DFT results

According to HSE06-D3(BJ)//r2SCAN+rVV10, the reaction Si2H6(g) → Si2H5* + H* (dissociative adsorption; Si2H5 goes to the Ge rest atom and H to the Ge adatom) at an adatom and the nearest rest atom (bare Ge and bare Ge) on clean (111) surface of germanium in its 2×2 adatom reconstruction (A = 1.66 nm² per surface cell) (remark: not checked against measurements) has an adsorption energy before reaction, E(adsorbed) − E(separated) of -0.54 eV and a product energy referenced to the separated reactants of -1.34 eV.
At the rev-vdW-DF2 level, CH3I* dissociation to CH3* + I* at the (111) surface of molybdenum (remark: not checked against measurements) shows a reaction energy with each species adsorbed separately of -2.15 eV.
According to ωB97M-V//r2SCAN+rVV10, the reaction ZrCl* + F* + HCl(g) → ZrCl2* + HF(g) at a top Zr atom (originally bonded to 6 F) on β-ZrF4(100) (1.54 nm² cell) (remark: not checked against measurements) has a ΔE_rxn for the ligand-uptake step of 0.32 eV.
According to HSE06 ΔSCF, an Al atom (bonded to 5 O at 1.81 to 1.97 Å; 2.1 Å from the defect's centre; 1.8 Å into the amorphous Al2O3 from the interface at the Ga face (0001) of Al0.25Ga0.75N) at an O vacancy (charge 0; 0.8 Å into the amorphous Al2O3 from the interface at the Ga face (0001) of Al0.25Ga0.75N) in a stack of Al2O3 layer on the (0001) surface of Al0.25Ga0.75N (remark: atoms' shifts narrowly missed their lab check; one small model of the interface; the glass has partly ordered; the frozen core made Al's shifts 12% off in test molecules) has an E_B(Al 2p, with defect) − E_B(Al 2p, same atom without defect) of 0.30 eV.
According to r2SCAN, an In atom (bonded to 5 O; 3.94 Å from the defect) at interstitial H (charge +1; as a hydroxyl; nearest metals Ga at 2.4 Å, Ga at 2.6 Å, Zn at 2.6 Å, Zn at 2.9 Å and Ga at 3.0 Å) in low-density non-crystalline InGaZnO4 (mass density 5.53 g/cm³) (remark: such values missed their lab check, which had only other elements; a learned potential made the glass) has a ¹¹⁵In nuclear quadrupole coupling constant (C_Q) of 221 MHz and a quadrupolar asymmetry parameter η_Q of 0.53.
According to rev-vdW-DF2//r2SCAN+rVV10, the reaction Cl(g) → Cl(surface) on Cl-covered cubic TaN(100) at a coverage of 10.4 Cl atoms/nm², starting from the clean surface (surface area of 0.77 nm² per cell) (remark: not checked against measurements; a rebuilt layer, which a real surface needn't reach; r2SCAN+rVV10's magnetism here may be an artefact; the slab may be too thin; the starting surface has a lower form) has an average reaction energy from zero to this coverage of -3.76 eV.
At the r2SCAN level, Cl replacing Mo at the (211) twin in C11b-structured MoSi2 (solute at the Mo site with the most free volume, 1 atom per 0.85 nm²) (remark: not checked against measurements) shows a solute segregation energy, referenced to a substitutional site in bulk MoSi2 (negative values favour segregation) of -1.32 eV.
At the transition-state theory on rev-vdW-DF2//r2SCAN+rVV10 level, the reaction Hf(OtBu)4 → C16H35HfO4* + H* (by C-H scission; Hf(OtBu)4 = tetrakis(tert-butoxo)hafnium) at a full inhibitor layer of trimethoxy(propyl)silane (bound by Si(nPr)(OMe)3 → SiC5H13O2* + CH2O* + ½ H2; 2.0 per nm²), less one molecule per cell, on bare tungsten(110) (1.48 nm² supercell, gas pressure 10 Pa) (remark: not checked against measurements; the reference layer relaxed to a lower form; with estimated vibrations) shows a k_B T² d ln k/dT for the reaction from the adsorbed state at 250 °C of 0.44 eV, a base-10 logarithm of the unimolecular rate constant from the adsorbed state in s⁻¹ at 250 °C of 5.5, a log10 of the rate constant of the reverse reaction in s⁻¹ at 250 °C of 2.3 and a decadic logarithm of the reaction probability per incident molecule at 250 °C of -6.0.
According to r2SCAN+rVV10//rev-vdW-DF2, the reaction 2 NH2* → NH3* + NH* on Mo/N-terminated β-Mo2N(001) (remark: the same calculation in rev-vdW-DF2 missed its lab check; the barrier may be too low, as DFT didn't follow the whole path) has a barrier height from the separately adsorbed reactants of 0.73 eV.
According to LAK on r2SCAN geometries, an O atom (bonded to 3 In and 1 Zn; 2.91 Å from the defect) at interstitial H (charge -1; as H on metal; nearest metals In at 1.9 Å, Zn at 2.0 Å, In at 2.0 Å, Ga at 3.2 Å and In at 3.5 Å) in amorphous In-Ga-Zn oxide (In:Ga:Zn = 4:1:1) (remark: such values missed their lab check; a learned potential made the glass; usually not the lowest form at this charge) has a ¹⁷O quadrupole coupling constant (C_Q) of 2.90 MHz.
At the r2SCAN level, hexagonal SiC (4H, P6₃mc) with 3.0×10²¹ Te atoms/cm³ occupying 6.25% of the C positions (ordered array of neutral impurities on hexagonal (h) sites, 4 nearest-neighbor Si, pure host's r2SCAN lattice, local symmetry 3m, spin-orbit coupling neglected) (remark: not checked against measurements; another form is close in energy, and other methods may prefer it; the valence band edge is ill-defined) shows a computed mean energy of the Te p level in the gap (above the valence band edge) of 0.59 eV, a computed bottom of the Te p level in the gap (above the valence band edge) of 0.26 eV, a computed top of the Te p level in the gap (above the valence band edge) of 1.08 eV, an occupancy of the Te p level in the band gap of 100 % and a share on Te of the Te p level in the gap of 39 %.
At the ωB97M-V//ωB97X-D3(BJ) level, gaseous BH (name: boron monohydride) (remark: more diffuse functions might bind the anion more) shows an energy change of the anion on relaxation from the neutral geometry of 0.00 eV.
At the transition-state theory on HSE06-D3(BJ)//r2SCAN+rVV10 level, the reaction H* + H* → H2(g) (recombinative desorption) at two neighbouring rebonded atoms at a step's foot (Ge-H and Ge-H) on otherwise clean Si(001)-2×1 with rebonded SB steps (4.73 nm² cell) (remark: r2SCAN+rVV10 missed its lab check on barriers; a structure isn't fully relaxed; the steps were kept buckled, though a level form with spins is lower in some methods) shows a lg(k/s⁻¹) at 400 °C of 1.8, a lg(k/s⁻¹) at 600 °C of 4.5, a lg(k/s⁻¹) at 800 °C of 6.1 and a lg(k/s⁻¹) at 1000 °C of 7.3.
According to transition-state theory on r2SCAN+rVV10, the reaction O-H* + HfCpCl3 → O-HfCl3* + CpH (HfCpCl3 = trichloro(cyclopentadienyl)hafnium) at a full inhibitor layer of (dimethylamino)trimethylsilane (bound by SiMe3(NMe2) + H* → SiC3H9* + C2H7N; 2.5 per nm²) on amorphous HfO2 with 6.7 OH per nm² (1.19 nm² cell, gas at 10 Pa) (remark: not checked against measurements; one patch of a glass that a learned potential made; with estimated vibrations) has a log10 of the pre-exponential factor for the reaction from the adsorbed state in s⁻¹ at 250 °C of 12.0 and a base-10 logarithm of the unimolecular rate constant from the adsorbed state in s⁻¹ at 250 °C of -2.9.
At the ωB97M-V//r2SCAN+rVV10 level, the reaction C2H2N3* + H* → triazole at a full inhibitor layer of 1,2,4-triazole (bound by triazole + NH2* → C2H2N3* + NH3; 3.4 per nm²) on non-crystalline Si3N4 with 4.3 surface NH2 and 4.3 surface NH per square nanometer (A = 1.16 nm² per cell) (remark: r2SCAN+rVV10 missed its lab check on layers' densities and losses; a higher saddle may lie on the way; its edge-sharing tetrahedra may be unusually reactive; one patch of a glass that a learned potential made; the slab has a lower form) shows an energy barrier of 1.80 eV.
According to collision-limit rate theory on PBE0-D3(BJ)//ωB97X-D3(BJ), the gas-phase ligand exchange MoO2Br2 + BH3 → MoH(O)2Br + BH2Br (remark: not checked against measurements; no saddle was found, and the real rate may be far lower) has an upper bound on log10 k_HPL at 100 °C (k in cm³/molecule/s) of -14.5, an upper bound on log10 k_HPL at 200 °C (k in cm³/molecule/s) of -13.1, an upper bound on log10 k_HPL at 300 °C (k in cm³/molecule/s) of -12.2 and an upper bound on log10 k_HPL at 400 °C (k in cm³/molecule/s) of -11.5.
At the LAK on r2SCAN geometries level, an In atom (with a share of the trapped electrons; neighbours O at 2.05, 2.12 and 2.13 Å; nearest metal In at 2.84 Å; 2.87 Å from the defect) at interstitial H (charge -1; as a hydroxyl; nearest metals In at 2.6 Å, In at 2.7 Å, In at 2.8 Å, In at 2.9 Å and In at 3.1 Å) in amorphous ternary oxide containing indium and gallium in a mole ratio of 3 to 1 (remark: such values missed their lab check, which had only other elements; a learned potential made the glass; it may ionize in a larger cell; metals trap two of the electrons, and in HSE06 such forms are almost never as stable as charge +1; the sign means little, as η is near 1) shows a ¹¹⁵In nuclear quadrupole coupling constant (C_Q) of 196 MHz and a quadrupolar asymmetry parameter η_Q of 0.88.
At the r2SCAN+rVV10//rev-vdW-DF2 level, Al(CH3)2BrCl(a) → Al(CH3)2Cl(a) + Br(a) on Al3Sc(111)-Al/Sc (remark: the same calculation in rev-vdW-DF2 missed its lab check) shows a forward activation barrier from the adsorbed reactant of 0.09 eV.
At the r2SCAN+rVV10 level, one Ag atom on free-standing monolayer GaS with one S vacancy in the upper face (where it lands from above) (remark: this method missed its lab check) shows a vertical displacement from the sheet midplane, upward positive of 2.63 Å.
According to rev-vdW-DF2, solid Cu(C7H11N2)2 (C7H11N2 has SMILES CC([NH-])=CC1=NCCC1) (molecular crystal in the P-1 structure, primitive cell of 2 formula units) (remark: this method missed its lab check on differences between like compounds; this functional's sublimation energies depend on the pseudopotentials) has a static-lattice sublimation energy of 144.8 kJ mol⁻¹, a Δ_subH at 298 K of 138.5 kJ mol⁻¹, an E_coh (relative to isolated molecules at the in-crystal geometry) of 153.1 kJ mol⁻¹ and an energy change upon gas-phase geometry optimization of a molecule extracted from the crystal of -8.3 kJ mol⁻¹.
At the RPBE ΔSCF on r2SCAN+rVV10 geometries level, a C atom (bonded to 3 H and S) of intact adsorbed MeSO3H on bare TiN(100) (coverage 0.86 per nm²) (remark: its lab check passed, but had no case like this; at best metastable, as a reacted form is lower) shows a C 1s core-level binding energy relative to E_F (calibrated against one experimental peak) of 287.24 eV.
At the r2SCAN+rVV10 level, a substrate-free Hf0.5Zr0.5O2 film 8 cation layers thick, cut parallel to the (110) plane of the monoclinic P21/c crystal (layer-by-layer Hf/Zr alternation, 1 O per surface exchanged for F (2 F per O) in a 38 Å² cell) (remark: not checked against measurements) shows a mean bond length of F bound to 1 cation (at the face with the lower vacuum level) of 1.91 Å, a mean Bader charge of F bound to 1 cation (at the face with the lower vacuum level) of -0.70 e, a mean cation–F bond length for 2-coordinate F on the lower-vacuum-level side of 2.15 Å, an average Bader charge of 2-fold cation-coordinated fluorine at the lower-vacuum-level surface of -0.78 e, a mean cation–O bond length for 3-coordinate O on the lower-vacuum-level side of 2.09 Å and an average Bader charge of 3-fold cation-coordinated oxygen at the lower-vacuum-level surface of -1.29 e.
At the HSE06 level, the Ru_i defect in monoclinic ordered In0.125Al0.875N (space group Cm) (alloy with an ordered atomic arrangement) (remark: this charge state isn't settled) shows a d_NN(Ru–N) at q = +3 of 2.05 Å, a d_NN(Ru–N) at q = +2 of 2.16 Å, a d_NN(Ru–N) at q = +1 of 2.22 Å, a d_NN(Ru–N) at q = -1 of 2.02 Å and a d_NN(Ru–N) at q = -2 of 2.08 Å.
At the RPBE on rescaled PBEsol geometries level, the (110) cobalt disilicide surface (fluorite structure, unreconstructed, stoichiometric, vicinal to (111), terraces terminated by a complete Si-Co-Si trilayer, most stable edge termination in PBEsol at mid-range chemical potentials, lowest-coordinated atom 6-fold Co) (remark: not checked against measurements) shows an E_vac − E_F of 4.78 eV.
According to HSE06, the O_i-O_i associate in bixbyite indium sesquioxide (space group Ia-3) (charge +1, spin 1/2, about C1 symmetry, nucleus: O with 1 O at 1.33 Å and 2 In at 2.23 to 2.28 Å, 1.33 Å from the atom with the most spin) has a ¹⁷O A-tensor eigenvalue of smallest magnitude of 30.5 MHz, a ¹⁷O principal hyperfine coupling constant (middle by magnitude) of 34.8 MHz, a largest-magnitude principal value of the ¹⁷O hyperfine tensor of -160 MHz and a core contribution to the ¹⁷O Fermi contact term of 51.5 MHz.
According to CCSD(T)//ωB97X-D3(BJ), dissociative electron attachment to gas-phase ZrCl(NH2)2 yielding Cl⁻ and Zr(NH2)2 (remark: not checked against measurements; a ground state's spin is unsure) has a 0 K thermochemical limit for the reaction of 1.95 eV.
At the r2SCAN level, the Sc_Al defect in alpha-aluminium oxide (space group R-3c) (in the q = 0 charge state) shows an average net Bader charge of 3 oxygen atoms at a distance of 2.0 Å from the defect centre of -1.58 e, an average net Bader charge of 3 oxygen atoms at a distance of 2.1 Å from the defect centre of -1.61 e, a Q_Al (Bader, single atom at r = 2.8 Å from the defect centre) of 2.51 e, an average net Bader charge of 3 aluminum atoms at a distance of 2.9 Å from the defect centre of 2.51 e, an average net Bader charge of 3 oxygen atoms at a distance of 3.2 Å from the defect centre of -1.68 e and an average net Bader charge of 2 aluminum atoms at a distance of 3.2 Å from the defect centre of 2.51 e.
According to rev-vdW-DF2 with HSE06 band edges, H on N's site in wurtzite AlN (space group P63mc) (with the pure elements as reservoirs) (remark: not checked against measurements) has a formation energy with the Fermi level at midgap of 5.28 eV and a stable charge state q at midgap E_F of 2 e.
According to TASK, an O vacancy near the interface of amorphous Al2O3 on amorphous InGaZnO4 (4.2 Å into the amorphous Al2O3 from interface 2, at a site bonded to 3 Al) (remark: one site in one model; one charge is only metastable; the glass itself may hold the carrier; not converged with the cell's size; the same calculation in HSE06 missed its lab check) has a (+1/0) charge transition level above the a-InGaZnO4 VBM of 3.10 eV.
According to HSE06 on r2SCAN geometries, an O atom (bonded to 2 In and 2 Zn at 2.02 to 2.36 Å) in amorphous In-Ga-Zn oxide (In:Ga:Zn = 5:1:6) (defect-free, quenched sample 4) (remark: such values missed their lab check; a learned potential made the glass; the sign means little, as η is near 1) has a ¹⁷O quadrupole coupling constant (C_Q) of 2.65 MHz.
At the r2SCAN+rVV10 with PBEsol's Born charges and ε∞ level, a rutile TiO2 supercell (8 formula units) containing 1 oxygen vacancy and 2 Sc substituting for Ti (single-domain (001) film held at -2% biaxial strain, 0 K, fixed cell, most favorable configuration found, Imm2 (No. 44), ideal rutile coordinate system with a ≤ b) (remark: this method missed its lab check; undoped rutile TiO2 comes out much too soft) shows a smallest principal component of the static permittivity tensor of 22.4, an intermediate principal value of the static permittivity tensor of 41.9 and a largest eigenvalue of the static dielectric tensor of 46.9.
At the r2SCAN+rVV10//rev-vdW-DF2 level, H atom transfer from adsorbed SiH3N(CH3)2 to the Si-terminated TaSi2(10-12) surface, leaving SiH2N(CH3)2* (remark: the same calculation in rev-vdW-DF2 missed its lab check) shows a forward activation barrier from the adsorbed reactant of 0.10 eV and a saddle-point energy with respect to the gaseous reactant of -1.73 eV.